At the PBE0-D3(BJ) on r2SCAN+rVV10 geometries level, the reaction Si-O + CH3OH → Si-OCH3 + H-O of one molecule with one Si-O bond in amorphous Si$_{2}$N$_{2}$O network (at a typical Si–O–Si linkage of 114°, breaking bond 1.64 Å, target Si bonded to 1 O and 3 N, leaving O to 2 Si) (remark: a learned potential made the glass; the attacked bond doesn't fully break; a higher saddle may lie on the way) shows a theoretical gap of the cell at Γ (at the transition state) of 5.06 eV.
At the PBE0-D3(BJ) on r2SCAN+rVV10 geometries level, the reaction La-O + HBr → La-Br + H-O of one molecule with one La-O bond in amorphous La$_{2}$O$_{3}$ network (one representative scissile bond (2.48 Å), attacked La centre bound to 7 O, leaving-group O bound to 4 La at 93°, 98° and 103° to the scissile bond) (remark: a learned potential made the glass; the molecule falls apart with no barrier; the attacked bond doesn't fully break) shows a theoretical gap of the cell at Γ (in the product) of 5.47 eV.
According to PBE0-D3(BJ) on r2SCAN+rVV10 geometries, the reaction Hf-O + HCl → Hf-Cl + H-O of one molecule with one Hf-O bond in amorphous HfAl$_{2}$O$_{5}$ network (one Hf–O bond (2.3 Å, chosen for a low saddle-point energy), Hf under attack 7-fold coordinated by O, leaving O shared by 2 Al and 1 Hf at 99° and 128° to the bond) (remark: a learned potential made the glass; the molecule falls apart with no barrier; the attacked bond doesn't fully break) has a theoretical gap of the cell at Γ (in the product) of 6.43 eV.
At the PBE0-D3(BJ) on r2SCAN+rVV10 geometries level, the reaction Si-O + H2 → Si-H + H-O of one molecule with one Si-O bond in normal-density SiO$_{2}$ continuous random network generated by bond switching (one scissile bond of 1.62 Å selected for a low-lying transition state, with 4 O around the target Si and 2 Si around the leaving O, whose other bond is at 122° to it) (remark: the glass is a bond-switching model) shows a theoretical gap of the cell at Γ (before the molecule comes) of 8.31 eV and a theoretical gap of the cell at Γ (with the molecule beside it, before it reacts) of 8.36 eV.
According to PBE0-D3(BJ) on r2SCAN+rVV10 geometries, the reaction Mg-O + H2 → Mg-H + H-O of one molecule with one Mg-O bond in amorphous MgSiO3 (at one 1.91 Å bond picked for a low transition state, with the attacked Mg bonded to 5 O, and the leaving O to 1 Si and 2 Mg at angles of 88° and 170° to the bond) (remark: a learned potential made the glass; the attacked bond doesn't fully break) has a theoretical gap of the cell at Γ (at the transition state) of 5.49 eV and a theoretical gap of the cell at Γ (in the product) of 5.74 eV.
At the PBE0-D3(BJ) on r2SCAN+rVV10 geometries level, the reaction Si-O + H2 → Si-H + H-O of one molecule with one Si-O bond in amorphous Zn$_{2}$SiO$_{4}$ network (breaking one 1.65 Å bond picked to give a low-energy product, where the target Si has 4 bonds to O and the outgoing O has 1 to Si and 2 to Zn, the breaking one meeting the others at 91° and 111°) (remark: a learned potential made the glass) shows a theoretical gap of the cell at Γ (before the molecule comes) of 4.85 eV and a theoretical gap of the cell at Γ (with the molecule beside it, before it reacts) of 4.91 eV.
According to PBE0-D3(BJ) on r2SCAN+rVV10 geometries, the reaction Ge-O + HBr → Ge-Br + H-O of one molecule with one Ge-O bond in amorphous GeO$_{2}$ network (single typical site: bond length 1.74 Å, Ge under attack with 4 O neighbors, departing O with 2 Ge neighbors and a bond angle of 127°) (remark: a learned potential made the glass; the attacked bond doesn't fully break) has a theoretical gap of the cell at Γ (in the product) of 4.61 eV.
At the PBE0-D3(BJ) on r2SCAN+rVV10 geometries level, the reaction Si-O + H2 → Si-H + H-O of one molecule with one Si-O bond in amorphous Si$_{4}$O$_{5}$N$_{2}$ network (at a typical Si–O–Si linkage of 152°, breaking bond 1.63 Å, target Si bonded to 2 O and 2 N, leaving O to 2 Si) (remark: a learned potential made the glass; the highest of 2 saddles) shows a theoretical gap of the cell at Γ (at the transition state) of 5.79 eV.